Computed values

According to r2SCAN, Rb2LiPbF6 (space group R-3m) has an occupation n_4p per Rb atom of 6.0, a Rb 4p-band center vs. VBM (occupied states) of -8.99 eV, an occupation n_6s per Pb atom of 1.3, a Pb 6s-band center vs. VBM (occupied states) of -5.64 eV, an occupation n_6p per Pb atom of 0.7 and a Pb 6p-band center vs. VBM (occupied states) of -4.19 eV.
At the r2SCAN level, orthorhombic LaYO3 (space group Pnma) shows an occupation n_5d per La atom of 1.2, a La 5d-band center vs. VBM (occupied states) of -1.75 eV, an occupation n_4f per La atom of 0.2, a La 4f-band center vs. VBM (occupied states) of -0.98 eV, an occupation n_4d per Y atom of 1.2 and an Y 4d-band center vs. VBM (occupied states) of -1.84 eV.